Computed values

crystal & space group & theory & absorption of a small sphere in water (400 to 700 nm) [μm²/μm³] & absorption of a small sphere in water (700 to 1350 nm) [μm²/μm³] \\
\hline
TaNb2W2 & Cmcm & DFT (r2SCAN) & 12 & 4.7 \\
LiYbS2 & R-3m & DFT (r2SCAN) & 3.2 & 7.5 \\